{"compound": "Ta2NiRh3", "space_group": "C2", "method": "MACE-MPA-0 (machine-learned potential)", "remark": "doubtful: the cell and its end members may not have kept one structure", "ΔE_mix vs. Immm TaRh₂ and Immm TaNi₂ [meV/atom]": -0.731}